Relaxed structures from a DFT study of Zn on Hf's site near the interface of amorphous HfO2 on amorphous In3GaZn2O8

They can include metastable forms and reference structures, such as a clean host or a free molecule. Learned potentials proposed many of the starting structures, and made any amorphous part.

A periodic cell (Ga10Hf39In30O160Zn21, charge -2), relaxed in r2SCAN:
260
Lattice="11 0 0 0 11 0 0 0 26.6804" pbc="T T T"
In 1.655 9.251 0.221
O 4.305 5.701 0.311
O 4.975 0.043 0.536
Ga 0.799 4.079 0.748
O 3.406 8.251 0.692
In 9.576 1.822 0.924
O 10.483 5.398 0.918
Zn 5.02 1.907 1.09
O 0.359 7.789 1.11
O 6.965 5.306 1.437
Zn 6.874 7.398 1.441
O 7.39 9.65 1.455
O 8.819 7.34 1.573
In 9.569 9.393 1.764
O 0.545 2.604 1.914
In 4.812 9.495 1.923
O 0.656 10.215 1.879
In 1.842 0.95 1.995
O 1.903 5.045 1.991
In 3.618 6.498 2.079
Zn 7.173 0.42 2.228
In 8.852 5.266 2.333
O 3.529 2.161 2.43
Ga 0.689 6.455 2.391
O 9.193 0.411 2.47
O 6.394 2.284 2.504
Zn 5.902 4.129 2.484
O 9.109 3.2 2.747
O 5.331 7.608 2.758
O 3.086 10.405 2.927
Zn 2.994 3.804 3.306
O 2.077 7.341 3.271
O 4.561 5.026 3.47
O 5.752 10.703 3.51
O 10.47 5.932 3.663
In 1.489 9.244 3.686
Zn 4.21 0.839 3.834
O 10.223 9.089 3.866
Zn 7.725 2.434 3.962
In 10.969 3.369 3.976
O 0.675 1.256 4.248
O 7.847 5.624 4.227
In 9.915 0.122 4.508
In 5.726 6.589 4.668
In 9.204 7.38 4.669
O 1.824 3.945 4.8
O 7.248 8.107 4.848
O 7.978 0.698 4.936
In 6.607 9.958 5.303
O 3.485 1.336 5.493
O 9.756 3.639 5.618
O 7.016 3.106 5.67
O 3.796 6.923 5.664
O 1.814 9.314 5.739
Ga 8.052 4.658 5.846
In 1.524 1.133 6.229
In 2.589 5.263 6.236
O 4.716 9.716 6.31
O 6.29 5.531 6.372
O 10.633 0.04 6.51
O 9.88 7.955 6.539
Ga 3.318 8.484 6.516
Ga 4.247 0.414 6.927
Zn 5.482 3.604 6.907
In 7.612 1.439 6.96
Zn 0.306 9.175 6.993
O 7.433 10.362 7.188
O 5.553 1.586 7.414
O 8.82 5.333 7.403
O 3.812 4.264 7.53
O 0.988 5.539 7.471
In 10.556 3.974 7.653
O 2.709 0.28 7.892
O 0.851 2.26 7.904
Ga 9.141 7.06 7.932
O 9.071 2.323 8.064
Zn 6.338 6.072 8.197
O 2.796 8.105 8.241
In 10.303 0.588 8.568
O 7.532 7.559 8.729
O 6.328 4.093 8.809
O 0.484 9.769 8.863
Zn 1.462 6.722 8.998
In 7.027 9.667 9.084
O 10.413 7.038 9.268
Zn 5.433 1.332 9.441
Zn 2.112 1.959 9.368
In 2.624 9.788 9.542
O 4.997 10.406 9.543
In 4.298 4.477 9.606
O 7.301 1.254 9.726
O 9.044 10.054 9.717
In 8.012 3.373 9.785
O 10.017 4.24 9.751
O 5.269 6.44 9.85
O 3.985 2.445 9.874
O 2.638 5.674 10.251
Ga 10.503 8.812 10.278
O 10.446 1.223 10.518
O 2.306 0.467 10.733
O 1.316 8.038 10.743
Ga 9.806 5.914 10.761
In 7.013 7.07 11.039
O 6.642 9.096 11.136
O 1.681 2.987 11.167
O 8.011 5.264 11.167
In 3.757 7.199 11.175
In 8.553 0.586 11.268
O 9.163 7.673 11.322
O 3.573 9.186 11.525
Ga 5.165 10.142 11.541
In 10.636 3.059 11.599
O 8.527 2.718 11.805
Zn 0.776 0.377 11.867
In 3.557 1.933 11.933
O 4.073 4.102 12.056
O 10.89 5.224 12.092
O 10.781 9.711 12.078
O 5.433 0.891 12.215
In 2.015 4.824 12.158
O 5.429 6.772 12.559
In 1.24 8.265 12.862
Zn 8.152 4.269 12.954
O 8.027 10.673 13.007
O 2.692 6.651 13.147
In 9.136 8.776 13.139
O 10.838 1.506 13.158
Ga 5.025 5.095 13.245
O 2.628 1.011 13.584
O 5.195 9.848 13.676
O 6.437 4.075 13.758
O 1.283 3.931 13.934
O 10.653 7.536 13.972
O 7.682 7.704 14.061
Zn 5.838 8.036 14.061
Hf 6.386 0.382 14.212
Zn 10.981 5.589 14.264
Zn 3.371 10.369 14.358
O 9.167 4.779 14.501
Zn 9.838 0.723 14.715
Hf 1.201 2.11 14.676
O 2.243 8.769 14.71
O 4.359 5.282 14.981
O 5.237 1.917 15.065
Hf 3.133 6.946 15.332
O 8.13 0.367 15.376
Zn 8.406 6.657 15.442
O 0.541 10.971 15.402
O 10.428 2.445 15.652
Hf 5.893 3.881 15.737
O 4.879 7.984 15.737
O 1.512 5.926 15.869
O 2.494 2.372 16.242
O 5.891 10.754 16.198
O 7.557 2.781 16.334
Hf 9.3 3.948 16.393
O 6.991 5.43 16.37
O 3.193 10.696 16.35
O 9.857 6.038 16.588
Hf 1.386 9.731 16.656
Hf 4.386 1.229 16.818
O 7.641 7.939 17.044
Hf 7.858 0.892 17.293
O 4.741 3.403 17.335
O 2.587 7.855 17.329
O 10.894 8.316 17.345
Hf 5.86 8.936 17.27
O 0.123 4.065 17.611
Hf 0.56 6.362 17.589
O 9.578 10.644 17.628
Hf 1.994 3.267 17.933
O 5.994 1.29 18.292
O 8.578 4.501 18.268
Hf 7.12 5.983 18.32
Hf 9.104 8.767 18.268
O 9.234 1.962 18.36
O 5.327 7.316 18.421
O 7.307 10.056 18.51
O 1.405 10.601 18.514
O 3.401 1.872 18.686
O 2.202 5.126 18.738
O 4.648 9.804 18.782
O 0.887 2.06 19.106
Hf 3.522 8.067 19.184
Hf 10.506 0.473 19.287
Hf 5.24 2.995 19.407
Hf 10.041 3.608 19.443
O 6.062 4.775 19.412
O 10.676 5.823 19.538
O 8.372 7.156 19.465
O 1.474 7.701 19.79
O 10.127 9.386 19.927
Hf 2.62 0.551 20.068
Hf 6.224 10.96 20.134
O 6.805 2.264 20.51
Hf 1.521 5.745 20.607
O 3.688 6.62 20.608
O 4.569 1.037 20.763
O 9.9 1.897 20.764
O 8.743 4.442 20.79
O 2.97 9.583 20.773
O 0.757 0.089 21.018
O 0.533 3.954 21.031
O 4.307 3.692 21.116
Hf 9.292 6.329 21.136
O 7.958 10.86 21.07
Hf 0.722 9.016 21.228
O 2.339 1.904 21.64
O 5.819 9.57 21.665
O 0.087 6.957 21.917
Hf 7.444 3.435 21.96
Hf 0.396 2.117 22.058
O 7.999 7.605 22.066
Hf 4.404 5.516 22.158
O 6.415 5.168 22.392
O 2.283 5.647 22.497
Hf 7.954 9.564 22.533
Hf 4.112 2.176 22.643
Hf 4.018 9.195 22.628
O 10.07 9.38 22.746
O 1.982 8.562 22.855
O 8.873 5.405 23.095
O 4.012 0.111 23.173
O 6.141 2.32 23.237
O 8.782 2.648 23.31
O 4.802 7.337 23.258
O 4.03 4.082 23.595
O 0.585 0.642 23.711
O 0.371 3.22 23.803
Hf 7.253 6.587 23.786
Hf 1.342 6.862 23.79
O 8.486 10.915 24.195
O 7.191 8.61 24.293
Hf 9.673 4.213 24.544
O 3.176 1.932 24.605
Hf 10.395 10.223 24.583
Hf 7.453 1.715 24.703
O 3.796 9.209 24.837
O 6.056 0.187 24.93
O 10.931 5.892 24.913
O 5.761 5.798 25.008
O 2.789 6.288 25.035
O 0.52 8.5 25.206
Hf 4.056 0.163 25.274
Hf 1.099 1.879 25.27
O 8.392 6.231 25.496
O 8.031 3.494 25.559
Hf 3.811 4.269 25.562
Hf 4.471 7.354 25.561
Hf 7.229 9.859 26.04
O 10.739 0.557 26.145
O 10.57 3.125 26.205
O 9.234 9.136 26.18
O 5.279 3.12 26.311
O 2.118 3.505 26.29
Zn 6.723 4.687 26.314
Hf 10.009 7.111 26.323
O 2.303 0.312 26.492
O 7.865 0.937 26.646
O 5.964 8.3 26.613

A periodic cell (Ga10Hf39In30O160Zn21, charge -1, net moment 1 μB), relaxed in r2SCAN:
260
Lattice="11 0 0 0 11 0 0 0 26.6804" pbc="T T T"
O 4.348 5.729 0.315
In 1.725 9.242 0.257
O 5.064 0.002 0.504
Ga 0.84 4.074 0.742
O 3.475 8.253 0.716
In 9.62 1.826 0.946
O 10.509 5.386 0.906
Zn 5.075 1.866 1.083
O 0.399 7.779 1.117
O 7.008 5.285 1.418
Zn 6.898 7.371 1.415
O 7.414 9.655 1.473
O 8.846 7.33 1.561
In 9.611 9.378 1.786
O 0.59 2.602 1.912
O 0.703 10.205 1.894
In 1.885 0.946 1.989
O 1.941 5.048 1.976
In 4.868 9.5 1.95
In 3.659 6.497 2.097
Zn 7.225 0.406 2.302
In 8.885 5.259 2.34
O 3.578 2.15 2.425
Ga 0.731 6.451 2.402
O 9.239 0.397 2.474
O 6.44 2.268 2.499
Zn 5.933 4.111 2.464
O 9.15 3.193 2.749
O 5.385 7.601 2.752
O 3.131 10.401 2.928
Zn 3.033 3.793 3.298
O 2.116 7.339 3.28
O 4.602 5.017 3.459
O 5.781 10.699 3.542
O 10.5 5.929 3.661
In 1.531 9.245 3.701
Zn 4.237 0.841 3.848
O 10.256 9.077 3.877
Zn 7.761 2.446 3.969
In 0.002 3.361 3.988
O 7.876 5.62 4.228
O 0.702 1.254 4.257
In 9.946 0.113 4.519
In 5.758 6.582 4.67
In 9.235 7.37 4.685
O 1.857 3.955 4.783
O 8.005 0.693 4.929
O 7.278 8.099 4.865
In 6.636 9.945 5.333
O 3.505 1.332 5.504
O 9.77 3.627 5.619
O 7.029 3.106 5.666
O 3.824 6.919 5.668
O 1.843 9.315 5.752
Ga 8.069 4.655 5.851
In 1.544 1.121 6.239
In 2.603 5.263 6.237
O 4.744 9.709 6.336
O 6.31 5.525 6.375
O 10.654 0.03 6.519
Ga 3.345 8.476 6.528
O 9.9 7.952 6.553
Ga 4.269 0.412 6.937
In 7.631 1.446 6.947
Zn 5.497 3.603 6.911
Zn 0.331 9.167 7.004
O 7.467 10.371 7.205
O 5.576 1.586 7.421
O 8.84 5.332 7.403
O 3.825 4.264 7.529
O 0.996 5.527 7.469
In 10.561 3.966 7.662
O 2.729 0.279 7.902
O 0.855 2.254 7.905
Ga 9.15 7.057 7.94
O 9.073 2.322 8.077
Zn 6.338 6.076 8.197
O 2.8 8.098 8.249
In 10.3 0.58 8.57
O 7.538 7.556 8.736
O 6.336 4.1 8.821
O 0.489 9.765 8.874
Zn 1.46 6.71 8.993
In 7.043 9.664 9.096
O 10.419 7.032 9.281
Zn 5.449 1.337 9.443
Zn 2.123 1.957 9.358
In 2.628 9.786 9.543
In 4.303 4.479 9.604
O 5.026 10.408 9.555
O 9.049 10.053 9.732
O 7.31 1.264 9.772
In 8.007 3.366 9.811
O 10.007 4.241 9.766
O 5.258 6.454 9.844
O 3.993 2.445 9.871
O 2.633 5.66 10.252
Ga 10.501 8.805 10.28
O 10.439 1.223 10.516
O 2.305 0.468 10.725
Ga 9.795 5.909 10.775
O 1.327 8.03 10.755
In 6.994 7.063 11.037
O 1.678 2.984 11.163
O 7.999 5.261 11.199
In 3.724 7.206 11.166
O 6.671 9.103 11.168
In 8.565 0.579 11.296
O 9.155 7.662 11.324
O 3.584 9.195 11.524
Ga 5.179 10.143 11.542
In 10.633 3.054 11.593
Zn 0.771 0.358 11.846
In 3.549 1.931 11.919
O 8.529 2.724 11.851
O 4.075 4.09 12.068
O 10.882 5.221 12.111
O 10.763 9.698 12.077
O 5.436 0.904 12.227
In 2.015 4.811 12.156
O 5.392 6.768 12.551
In 1.193 8.245 12.867
Zn 8.138 4.277 12.989
O 10.828 1.488 13.136
In 9.102 8.754 13.141
O 8.068 10.691 13.071
O 2.649 6.641 13.158
Ga 5.001 5.099 13.261
O 2.618 0.992 13.56
O 5.198 9.857 13.667
O 6.434 4.138 13.832
O 1.279 3.911 13.937
O 10.608 7.529 14
Zn 5.812 8.037 14.028
O 7.652 7.679 14.072
Hf 6.351 0.433 14.201
Zn 10.987 5.582 14.235
Zn 3.356 10.337 14.3
Hf 1.189 2.077 14.641
O 9.165 4.813 14.567
Zn 9.781 0.688 14.655
O 2.208 8.758 14.7
O 4.273 5.274 14.982
O 5.221 1.958 15.103
Hf 3.062 6.939 15.336
O 8.059 0.542 15.391
O 0.457 10.916 15.368
Zn 8.323 6.617 15.476
O 10.421 2.405 15.62
O 4.818 7.976 15.697
Hf 5.814 3.934 15.793
O 1.368 5.984 15.865
O 2.455 2.343 16.223
O 5.851 10.773 16.161
O 3.134 10.708 16.268
O 7.512 2.902 16.429
Hf 9.342 3.879 16.38
O 6.828 5.546 16.405
Hf 1.361 9.737 16.624
Hf 4.32 1.216 16.818
O 9.716 6.034 16.802
O 7.591 8.019 17.019
Hf 5.776 8.977 17.171
Hf 7.793 0.971 17.32
O 4.589 3.452 17.346
O 2.54 7.832 17.349
O 10.841 8.351 17.367
O 0.165 4.088 17.585
O 9.475 10.714 17.641
Hf 0.631 6.447 17.682
Hf 2.062 3.325 17.892
O 8.655 4.699 18.197
O 5.935 1.314 18.282
O 9.246 2.105 18.279
Hf 7.013 6.139 18.314
Hf 9.04 8.817 18.269
O 5.312 7.418 18.454
O 7.226 10.075 18.524
O 1.306 10.685 18.46
O 4.478 9.92 18.55
O 3.37 1.875 18.67
O 2.191 5.181 18.745
O 0.912 2.149 19.125
Hf 10.5 0.551 19.215
O 6.046 4.803 19.297
Hf 3.543 8.152 19.299
Hf 5.238 3.009 19.417
Hf 10.134 3.656 19.448
O 10.685 5.822 19.545
O 8.365 7.212 19.469
O 1.435 7.7 19.737
O 10.012 9.498 19.964
Hf 5.934 10.719 20.045
Hf 2.519 0.648 20.063
O 6.817 2.427 20.498
Hf 1.529 5.769 20.648
O 4.526 1.047 20.722
O 9.856 1.923 20.716
O 8.727 4.463 20.697
O 3.615 6.619 20.655
O 2.728 9.669 20.709
O 0.661 0.163 20.999
O 5.149 9.09 20.962
O 4.28 3.708 21.11
O 0.516 3.966 21.066
Hf 9.287 6.325 21.111
Hf 0.688 9.064 21.179
O 7.376 10.704 21.395
O 2.313 1.906 21.703
O 0.081 6.965 21.895
Hf 7.497 3.472 21.977
Hf 0.339 2.111 22.084
O 8.034 7.603 22.083
Hf 4.397 5.501 22.193
O 6.412 5.198 22.356
O 2.267 5.633 22.54
Hf 4.152 2.148 22.629
Hf 3.916 9.128 22.565
Hf 8.202 9.52 22.654
O 1.958 8.556 22.808
O 10.217 9.4 22.788
O 4.179 0.03 23.107
O 8.849 5.336 23.061
O 6.19 2.356 23.245
O 8.895 2.595 23.273
O 4.803 7.356 23.274
O 4.043 4.055 23.605
O 0.621 0.651 23.729
O 0.437 3.228 23.817
Hf 7.26 6.577 23.785
Hf 1.348 6.866 23.816
O 7.267 8.638 24.26
O 8.613 10.906 24.253
Hf 9.727 4.191 24.53
O 3.218 1.843 24.551
Hf 7.525 1.697 24.667
Hf 10.505 10.238 24.685
O 6.131 0.179 24.91
O 10.931 5.895 24.895
O 3.747 9.193 24.852
O 5.763 5.779 24.988
O 2.801 6.3 25.05
Hf 4.124 0.116 25.246
O 0.581 8.492 25.235
Hf 1.178 1.883 25.273
O 8.051 3.498 25.489
O 8.408 6.256 25.473
Hf 3.866 4.301 25.578
Hf 4.489 7.372 25.575
Hf 7.279 9.887 26.072
O 10.838 0.558 26.197
O 10.604 3.116 26.199
O 9.286 9.14 26.212
O 5.295 3.132 26.342
O 2.175 3.503 26.279
Zn 6.76 4.672 26.297
Hf 10.029 7.1 26.345
O 2.384 0.305 26.501
O 7.929 0.954 26.629
O 6.04 8.282 26.558

A periodic cell (Ga10Hf39In30O160Zn21), relaxed in r2SCAN:
260
Lattice="11 0 0 0 11 0 0 0 26.6804" pbc="T T T"
O 4.362 5.751 0.333
In 1.725 9.256 0.265
O 5.062 0.021 0.517
Ga 0.835 4.091 0.744
O 3.481 8.27 0.726
O 10.512 5.404 0.926
In 9.62 1.846 0.954
Zn 5.076 1.887 1.09
O 0.404 7.793 1.132
O 7.014 5.304 1.432
Zn 6.909 7.399 1.424
O 7.41 9.665 1.474
O 8.855 7.349 1.59
In 9.616 9.394 1.797
O 0.587 2.624 1.918
O 0.705 10.218 1.905
In 1.882 0.963 1.994
O 1.954 5.061 1.975
In 4.872 9.516 1.963
In 3.672 6.516 2.118
Zn 7.228 0.428 2.279
O 3.578 2.169 2.419
In 8.891 5.267 2.353
Ga 0.742 6.459 2.406
O 9.238 0.409 2.477
O 6.434 2.283 2.519
Zn 5.941 4.127 2.47
O 9.151 3.202 2.776
O 5.397 7.618 2.765
O 3.138 10.421 2.936
Zn 3.04 3.813 3.289
O 2.123 7.348 3.295
O 4.615 5.031 3.476
O 5.801 10.718 3.54
O 10.523 5.92 3.672
In 1.544 9.256 3.701
Zn 4.262 0.871 3.825
O 10.272 9.091 3.894
Zn 7.756 2.449 3.985
In 0.015 3.393 3.993
O 0.713 1.262 4.236
O 7.909 5.615 4.258
In 9.956 0.13 4.516
In 5.791 6.584 4.679
In 9.261 7.374 4.682
O 1.884 3.944 4.794
O 8.024 0.708 4.948
O 7.308 8.101 4.863
In 6.672 9.953 5.31
O 3.544 1.336 5.498
O 7.084 3.102 5.711
O 9.826 3.658 5.657
O 3.854 6.912 5.678
O 1.872 9.339 5.758
Ga 8.123 4.654 5.883
In 1.576 1.092 6.182
In 2.654 5.244 6.239
O 4.783 9.694 6.32
O 6.353 5.524 6.386
O 10.678 0.045 6.522
Ga 3.372 8.475 6.524
O 9.938 7.915 6.564
Ga 4.333 0.4 6.9
Zn 5.54 3.6 6.919
In 7.68 1.439 6.986
Zn 0.334 9.176 6.984
O 7.5 10.366 7.189
O 5.607 1.58 7.442
O 3.862 4.234 7.547
O 8.856 5.289 7.492
O 1.042 5.528 7.466
In 10.634 3.967 7.688
O 2.787 0.247 7.868
O 0.929 2.235 7.887
Ga 9.198 7.032 7.961
O 9.146 2.327 8.105
Zn 6.4 6.066 8.195
O 2.852 8.096 8.255
In 10.402 0.609 8.602
O 6.384 4.072 8.843
O 7.593 7.564 8.754
O 0.535 9.767 8.86
Zn 1.502 6.722 8.971
Zn 2.336 1.806 9.13
In 7.083 9.69 9.078
O 10.462 7.015 9.306
Zn 5.472 1.363 9.466
In 2.648 9.779 9.549
In 4.366 4.473 9.62
O 5.062 10.421 9.558
O 7.341 1.246 9.739
O 9.106 10.064 9.718
In 8.103 3.369 9.786
O 5.327 6.453 9.821
O 3.976 2.45 9.914
O 10.169 4.212 9.851
O 2.663 5.655 10.224
Ga 10.544 8.809 10.279
O 10.513 1.252 10.57
O 2.307 0.539 10.669
O 1.35 8.037 10.741
Ga 9.891 5.887 10.815
In 7.099 7.084 10.994
In 3.826 7.216 11.105
O 8.082 5.246 11.161
O 6.762 9.143 11.16
In 8.6 0.552 11.261
O 9.226 7.646 11.371
O 3.606 9.199 11.469
Ga 5.218 10.128 11.523
In 10.655 3.021 11.742
O 8.566 2.672 11.81
Zn 0.835 0.384 11.892
In 3.536 1.898 11.987
O 1.707 2.981 11.955
O 4.136 4.129 11.977
O 10.79 9.74 12.032
In 2.088 4.947 12.162
O 10.958 5.219 12.238
O 5.414 0.888 12.254
O 5.528 6.751 12.499
In 1.277 8.329 12.828
Zn 8.088 4.207 12.909
O 2.785 6.718 13.038
O 8.15 10.8 13.13
Ga 5.101 5.079 13.175
In 9.136 8.832 13.152
O 10.891 1.434 13.307
O 2.58 0.683 13.517
O 5.263 9.74 13.563
O 6.425 3.991 13.759
O 10.68 7.713 13.998
Zn 5.874 7.942 14.04
O 7.738 7.71 14.132
Hf 6.264 0.377 14.227
Zn 10.586 5.827 14.219
O 9.173 4.511 14.437
Zn 3.484 10.126 14.359
Zn 9.52 0.761 14.595
O 2.233 8.684 14.693
O 1.507 5.318 14.843
O 4.373 5.24 14.884
Hf 1.189 1.247 14.957
O 5.189 1.919 15.075
Hf 3.054 6.8 15.277
O 0.148 10.569 15.401
O 7.881 0.364 15.522
Zn 8.348 6.727 15.62
O 10.509 2.252 15.733
Hf 5.85 3.896 15.738
O 4.775 7.872 15.653
O 5.43 10.617 16.018
O 2.422 2.427 16.062
O 2.694 10.908 16.166
Hf 9.386 3.834 16.341
O 1.905 5.255 16.269
O 10.044 5.971 16.309
O 7.541 2.836 16.365
O 6.874 5.506 16.351
Hf 1.217 9.505 16.728
Hf 4.205 1.222 16.756
O 2.18 7.66 17.073
O 7.571 7.935 17.081
Hf 5.715 8.883 17.166
O 4.608 3.395 17.269
Hf 7.771 1.013 17.399
O 10.655 8.254 17.503
O 0.074 4.094 17.645
Hf 0.514 6.339 17.678
O 9.395 10.7 17.747
Hf 1.989 3.377 17.767
O 5.857 1.267 18.217
O 8.615 4.644 18.156
O 9.222 2.094 18.306
Hf 7.086 5.973 18.318
O 5.21 7.388 18.424
Hf 8.923 8.827 18.411
O 4.368 9.894 18.484
O 7.097 10.043 18.472
O 1.218 10.568 18.494
O 3.288 1.904 18.593
O 2.152 5.126 18.791
O 0.869 2.114 19.062
Hf 10.457 0.574 19.247
O 5.943 4.775 19.284
Hf 5.16 2.986 19.381
Hf 10.009 3.683 19.445
O 10.663 5.903 19.529
O 8.284 7.171 19.516
Hf 3.66 8.174 19.527
O 1.551 7.742 19.793
Hf 2.441 0.694 20.035
Hf 5.844 10.729 19.999
O 9.942 9.464 20.076
O 6.781 2.364 20.409
O 4.453 1.059 20.664
O 9.785 1.955 20.733
O 8.656 4.527 20.722
Hf 1.528 5.775 20.657
O 3.65 6.536 20.704
O 2.7 9.766 20.804
O 5.045 9.035 20.903
O 0.601 0.202 21.01
O 0.437 4.001 21.053
O 4.325 3.69 21.153
Hf 9.277 6.363 21.163
Hf 0.69 9.088 21.203
O 7.266 10.639 21.353
O 2.271 1.947 21.683
Hf 7.429 3.425 21.912
O 0.098 6.993 21.895
Hf 0.293 2.157 22.083
O 8.001 7.638 22.087
Hf 4.41 5.482 22.264
O 6.428 5.185 22.387
Hf 4.111 2.148 22.634
O 2.249 5.621 22.558
Hf 3.877 9.16 22.637
Hf 8.204 9.55 22.644
O 10.216 9.403 22.819
O 1.952 8.567 22.852
O 4.202 0.053 23.111
O 8.894 5.439 23.093
O 6.163 2.336 23.214
O 8.846 2.651 23.246
O 4.809 7.391 23.285
O 4.02 4.033 23.642
O 0.592 0.678 23.731
O 0.407 3.252 23.82
Hf 7.267 6.604 23.802
Hf 1.336 6.86 23.831
O 8.609 10.952 24.236
O 7.293 8.671 24.259
O 3.182 1.829 24.548
Hf 9.704 4.22 24.531
Hf 7.504 1.724 24.667
Hf 10.494 10.255 24.699
O 6.125 0.201 24.924
O 10.931 5.905 24.931
O 3.74 9.221 24.866
O 5.749 5.792 24.984
O 2.806 6.312 25.057
Hf 4.12 0.145 25.272
Hf 1.157 1.901 25.273
O 0.574 8.506 25.252
O 8.035 3.519 25.489
O 8.393 6.274 25.506
Hf 3.86 4.322 25.609
Hf 4.488 7.39 25.593
Hf 7.281 9.908 26.076
O 10.835 0.578 26.211
O 10.589 3.142 26.204
O 9.282 9.163 26.223
O 5.295 3.139 26.34
O 2.169 3.513 26.284
Zn 6.762 4.707 26.305
Hf 10.029 7.119 26.364
O 2.381 0.321 26.519
O 6.052 8.292 26.548
O 7.925 0.976 26.634
